Calculated properties

Task: estimate the r2SCAN+rVV10 result for zirconium-doped wurtzite AlN (6.25% of the cation sites) with 2.08% compensating cation vacancies ((0001) film at +3% biaxial strain, one quasi-random Al44Zr3N48 cell).
Answer: mean q_B(Al) 2.50 e, mean q_B(Zr) 2.34 e and mean q_B(N) -2.43 e

Task: estimate the r2SCAN+rVV10 result for wurtzite AlN with Mg on 8.33% of the cation sites and Hf on 8.33% of the cation sites ((0001) film at -1% biaxial strain, one quasi-random Al40Mg4Hf4N48 cell).
Answer: mean q_B(Al) 2.50 e, mean q_B(Mg) 1.69 e, mean q_B(Hf) 2.32 e and mean q_B(N) -2.42 e

Q: What does r2SCAN+rVV10 give for wurtzite AlN with In on 16.7% of the cation sites ((0001) film at +1% biaxial strain, one quasi-random Al40In8N48 cell)?
A: The mean q_B(Al) is 2.49 e, the mean q_B(In) is 1.55 e and the mean q_B(N) is -2.34 e.

Task: estimate the r2SCAN+rVV10 result for wurtzite AlN with Gd on 8.33% of the cation sites ((0001) film at +3% biaxial strain, one quasi-random Al44Gd4N48 cell).
Answer: mean q_B(Al) 2.49 e, mean q_B(Gd) 1.90 e and mean q_B(N) -2.44 e

Task: estimate the r2SCAN+rVV10 result for AlN (wurtzite), B content 16.7% and Gd content 16.7% of cation sites (stress-free, one quasi-random Al32B8Gd8N48 cell).
Answer: mean q_B(Al) 2.49 e, mean q_B(B) 2.25 e, mean q_B(Gd) 1.89 e and mean q_B(N) -2.35 e

Task: estimate the r2SCAN+rVV10 result for zb-AlN:Er with Er on 50% of cation sites (stress-free, one quasi-random Al24Er24N48 cell).
Answer: mean q_B(Al) 2.47 e, mean q_B(Er) 1.86 e and mean q_B(N) -2.17 e

Task: estimate the r2SCAN+rVV10 result for tetragonal (P42/nmc) ZrO2 with Al on 12.5% of the cation sites and Mo on 6.25% of the cation sites (stress-free, one quasi-random Zr26Al4Mo2O64 cell) (remark: the tetragonal cell is distorted, and is tetragonal only on average).
Answer: mean q_B(Al) 2.59 e, mean q_B(Zr) 2.69 e, mean q_B(Mo) 2.85 e and mean q_B(O) -1.34 e

Q: What does r2SCAN+rVV10 give for antipolar orthorhombic (Pbca) ZrO2 where Al occupies 6.25% of the cation sites and the O sublattice has 1.56% compensating and 3.12% uncompensated vacancies (stress-free, one quasi-random Zr30Al2O61 cell) (remark: some Bader basins have no nucleus)?
A: The mean q_B(Al) is 2.59 e, the mean q_B(Zr) is 2.61 e and the mean q_B(O) is -1.36 e.

Q: What does r2SCAN+rVV10 give for layered hexagonal (held flat) AlN with Lu on 33.3% of the cation sites (clamped to the wurtzite phase's (0001) plane at +1% biaxial strain, one quasi-random Al32Lu16N48 cell)?
A: The mean q_B(Al) is 2.50 e, the mean q_B(Lu) is 1.90 e and the mean q_B(N) is -2.30 e.

Task: estimate the r2SCAN+rVV10 result for AlN:Be (layered hexagonal, planarity enforced, Be = 12.5% of cations, compensating V_N = 4.17% of N sites) (stress-free, one quasi-random Al42Be6N46 cell).
Answer: mean q_B(Al) 2.52 e, mean q_B(Be) 1.74 e and mean q_B(N) -2.53 e

Q: What does r2SCAN+rVV10 give for hafnium-doped wurtzite AlN (6.25% of the cation sites) with 2.08% compensating cation vacancies (stress-free, one quasi-random Al44Hf3N48 cell)?
A: The mean q_B(Al) is 2.50 e, the mean q_B(Hf) is 2.34 e and the mean q_B(N) is -2.44 e.

Task: estimate the r2SCAN+rVV10 result for Al0.75Sc0.25N in the NaCl (B1) structure with 6.25% germanium on the metal sites and compensating metal vacancies on 2.08% of them (stress-free, one quasi-random Al32Sc12Ge3N48 cell).
Answer: mean q_B(Al) 2.53 e, mean q_B(Sc) 1.90 e, mean q_B(Ge) 2.10 e and mean q_B(N) -2.29 e